Computed values

amorphous indium gallium zinc oxide with an atomic ratio of In:Ga:Zn = 2:2:1, O atom (bonded to 4 In; 3.94 Å from the defect) at interstitial H (charge -1; as a hydroxyl; nearest metals Ga at 2.6 Å, In at 2.6 Å, Ga at 2.6 Å, In at 2.7 Å and Ga at 3.1 Å)
functional: HSE06 on r2SCAN geometries
remark: such values missed their lab check; a learned potential made the glass; it may ionize in a larger cell; metals trap two of the electrons, and in HSE06 such forms are almost never as stable as charge +1; the sign means little, as η is near 1
quadrupole coupling C_Q of ¹⁷O: 2.20 MHz

Si3Ge (P-4m2) with In on 12.5% of the Ge sites (1.5×10²¹ cm⁻³), ordered alloy, periodic array of neutral dopants, at the undoped r2SCAN lattice, no spin-orbit coupling
functional: r²SCAN
remark: not checked against measurements
shift on doping of the lowest level into which the valence band edge splits: -0.850 eV
spectral weight of the lowest level into which the valence band edge splits: 12 %
shift on doping of the second-lowest level into which the valence band edge splits: 0.288 eV
spectral weight of the second-lowest level into which the valence band edge splits: 85 %